pristine ruthenium (0001) substrate, surface Ru atom (bonded to 9 Ru, and to Cl of the adsorbate; level with the adsorbate-free surface's top heavy atom; one of 9 alike) beside reacted PCl3 (split into P (on Ru) and 3 × Cl (on Ru)), adsorbed at an areal density of 0.99/nm² / r2SCAN on r2SCAN+rVV10 geometries (remark: other products may be lower) / Q_Bader of Ru (ground state): 0.09 e / final-state partial charge on Ru from Bader analysis, including the charge of the core hole: -0.20 e